DFT results

Within r2SCAN+rVV10, against HSE06's band edges, a Si substitutional on As (Si_{As}) in MgAl4As4Te in Cmc21 is found to have a Si acceptor binding energy measured from the VBM of 0.49 eV and a deepest defect transition level, from the nearer of the VBM and CBM of 0.49 eV.